Computed values

wurtzite InSb in P63mc | LAK (remark: doubtful: it includes the strain energy of another functional's geometry) | formation energy: -0.3 eV/atom; vs expt.: InSb (F-43m): formation enthalpy -0.161 eV/atom (298 K)
TiNbCN in #12 | r2SCAN+rVV10 (remark: doubtful: it includes the strain energy of another functional's geometry) | formation energy: -1.3 eV/atom
Mo4W2C3Si3 in P321 | PBEsol | density: 9.781 g/cm³ | mean distance to the nearest neighbour: 2.279 Å | lattice constant a: 5.123 Å | lattice constant c: 6.511 Å | mean distance from Mo to its 3 nearest neighbours: 2.205 Å | mean distance from W to its 3 nearest neighbours: 2.190 Å
pyrite-type RhTe2, I_Te defect, 1/16 substitution | LDA | density of states within about 0.4 eV of the Fermi level: 0.619 states/eV per atom
AlB2 in P6/mmm | PBEsol | lattice constant a: 3.001 Å | lattice constant c: 3.257 Å | density: 3.177 g/cm³ | mean distance to the nearest neighbour: 1.948 Å | shortest distance between two atoms: 1.733 Å; vs expt.: a = 3.01, c = 3.26 Å (AlB2 type), density 3.19 g/cm³ (hexagonal, X-ray)
KH2PO3S in #8, neutral V_O defect (next to 1 H), calculated in a cell of 32 atoms | r²SCAN | mean outward shift of the defect site's first shell of neighbours: -0.970 Å | largest shift of a host atom: 0.995 Å
cuprostibite (Cu2Sb), (001) face, 18.4 Å thin film | PBE+D3(BJ) (remark: doubtful) | density of states within about 0.2 eV of the Fermi level: 0.384 states/eV per atom
ZrSnGeSiO8 in #82 | PBEsol (remark: doubtful) | hole mass (harmonic mean over directions): 1.346 m_e
(001)-oriented rock salt ScN surface in #225, 11.3 Å thin film | PBE | ionization energy: 3.6 eV
Fe-Co compound Fe4Co in #12, (100) face, 3.5 Å thin film | PBEsol (remark: doubtful) | mean distance to the nearest neighbour: 2.276 Å | distance between the film's outermost nuclei: 2.509 Å | shortest distance between two atoms: 2.253 Å
MnPtTe2 (manganese platinum telluride) in #164, (10-10) face, 3.7 Å thin film | PBE | largest spin moment on one atom: 4.338 μB
AlGa3As2N2 in #42 | PET-OMat-S (machine-learned potential) | formation energy: -0.2 eV/atom
TaC in P63mc, (11-20) surface, 6.9 Å film | PBE (remark: doubtful: the average over energy may be far from the value at the Fermi level itself, and can even change the other way) | density of states within about 0.2 eV of the Fermi level: 0.384 states/eV per atom
(111)-oriented α′-Ag3In surface in #221, 9.6 Å thin film | LDA | surface energy: 1.1 J/m2
galena (PbS), neutral S_Pb defect, calculated in a cell of 32 atoms | r²SCAN | mean outward shift of the defect site's first shell of neighbours: 0.036 Å | largest shift of a host atom: 0.281 Å
Ti3CN2 in #12 | r²SCAN | volume: 10 Å³/atom